Within HISS+SOC, the (100) surface of CdHg2STe2 (Imm2) (11.2 Å film) is found to have a calculated band gap of 1.3 eV. Within GGA-PBEsol, the (11-20) surface of MgSc2Pd4Sn (R-3m) (9.1 Å film) is found to have a surface energy of 1.3 J/m2. ordered CdS0.4Te0.6 (Imm2) was studied in r2SCAN+SOC, where its mean electron effective mass equals 0.10 m_e. A sheet of Ga2SeS (R3m) (3 layers) was studied in PBE0@PBE, where its calculated smallest direct gap equals 2.977 eV.